DFT results

[MS-B86bl] monoclinic Ag3In (C2/m), Ga substituting for In (Ga_In), substituted fraction x = 1/8: DOS near EF (about ±0.4 eV) = 0.304 states/eV per atom
[PBEsol] AgRa2ReS4O2 (I4/mmm): average volume per atom = 21 A^3/atom
[r2SCAN] orthorhombic Ti2Si3C5 (Imm2), neutral H in an interstitial position (H_i), calculated in a cell of 50 atoms: max. displacement of host atoms = 0.121 Å
[r2SCAN] α-TiAu, Pd substituting for Ti (Pd_Ti), substituted fraction x = 1/16: substitutional energy = 1.0 eV
[r2SCAN] orthorhombic Fe2CoNi3 (Cmmm): magnetic moment per atom = 1.6 Bohr magnetons per atom
[r2SCAN] monoclinic Mg4CuGa (C2/c): lattice parameter a = 7.956 Å, b = 12.24 Å, cell length c = 5.093 Å, density ρ = 3.303 g cm⁻³, mean NN distance = 2.672 Å, angle β between the conventional lattice vectors a and c = 110.8 deg
[r2SCAN] trigonal La3Bi2Se(10-10) slab (P-3m1), t_film = 3.9 Å: work function φ = 2.9 eV
[LDA] hexagonal NbNi2Al (P6_3/mmc), neutral Ni antisite on the Nb site (Ni_Nb), 32-atom cell, chemical potentials of the pure elements (remark: doubtful: it includes the strain energy of another functional's geometry): ΔEf = 2.0 eV
[PBEsol] orthorhombic Mg5Sb (Cmmm): DOS near EF (about ±0.2 eV) = 0.411 states/eV per atom
[HSE06] tetragonal Ca2Mg3Y (P4/mmm), In substituting for Mg (In_Mg) (14-fold site), substituted fraction x = 1/12: substitutional energy = -1.1 eV
[HSE06] MgTi5N6 (C2/m), (010) surface, 8.9 Å film: DOS near EF (about ±0.2 eV) = 0.271 states/eV per atom
[rVV10] ReSeTe (P-1) (remark: doubtful): electron effective mass m* = 1.90 m₀
[MN12-SX] orthorhombic elemental selenium (Se) (P2_12_12_1): calculated max. energy gap near EF = 2.253 eV, calculated HOMO-LUMO energy gap ΔEHL = 2.253 eV [expt.: Se (P3121): band gap 1.8 eV (298 K)]
[PBEsol] Ta4Nb3V (P4/mmm), neutral Nb vacancy (14-fold site), 32-atom cell: DOS near EF (about ±0.4 eV) = 1.359 states/eV per atom
[r2SCAN] Cs2Tl3I4Br (C2/m): calculated band gap = 3.0 eV
[SevenNet-0 (machine-learned potential)] rhombohedral PtPdSi4 (R-3m): enthalpy of formation = -0.3 eV/atom
[PBEsol+DMFT] tetragonal Mn2GaGe(100) slab (I4mm), t_film = 4.1 Å: maximum long-time d-shell magnetic moment in the paramagnetic phase = 3.564 μB, max. d-shell μ_inst = 3.705 μB
[AM05] orthorhombic bismuth metasilicate (Cmc2_1): electron effective mass m* = 0.43 m₀
[r2SCAN] tetragonal Hf2NbC3 (I4/mmm): lattice parameter a = 3.241 Å, cell length c = 13.71 Å
[r2SCAN] orthorhombic dimagnesium silicate (Mg2SiO4) (Cmc2_1), Cr substituting for Si (Cr_Si), substituted fraction x = 1/6 (remark: doubtful: two programs disagree under PBEsol): maximum atom-resolved spin moment = 1.781 μB
[PBEsol] BaCaSnAsP (Cmc21): enthalpy of formation = -0.9 eV/atom
[r2SCAN+SOC] tetragonal Ti3Ag2 (I4/mmm), Pb substituting for Ag (Pb_Ag), substituted fraction x = 1/18 (remark: doubtful: it includes the strain energy of another functional's geometry): substitutional energy = -0.1 eV
[r2SCAN] Ta2WCu, thin film exposing the (110) face, about 9 Å thick, with silver in place of the outermost copper: work function φ = 4.9 eV
[r2SCAN+D3(BJ)] trigonal TaSn3Se8 (P-3m1), neutral Sn vacancy (V_Sn) (site 2 of 2), 36-atom cell, chemical potentials of the pure elements: ΔEf = 5.0 eV